Simulation summary

Crystal & Symmetry & Case & Method & Remark & Maximum zone-center phonon frequency (no LO-TO splitting) [cm⁻¹] \\
\hline
CdHgS$_2$ & P-4m2, tetragonal & pressure: 4 GPa & GGA-PBEsol & without LO-TO splitting & 303 \\